Crystal & Symmetry & Method & Result \\
\hline
Sn₂In₂CuAgS₈ & Imm2 & DFT (r2SCAN) & bulk modulus B 74 GPa \\
La-In-Al compound La₅In₄Al & P4/mmm & DFT (r2SCAN) & bulk modulus B 52 GPa \\
TiTe & P4/nmm & hybrid DFT (HSE06) & calculated band gap Eg 0.0 eV \\
Ca-La-Pt-Zn compound CaLaPt₂Zn₄ & Amm2 & DFT (r2SCAN) & number of electrons in occupied 5d states per La atom 2.7; centroid of the occupied La 5d PDOS (EF = 0) -2.66 eV; number of electrons in occupied 4f states per La atom 0.2; centroid of the occupied La 4f PDOS (EF = 0) -2.01 eV; number of electrons in occupied 5d states per Pt atom 9.3; centroid of the occupied Pt 5d PDOS (EF = 0) -3.44 eV \\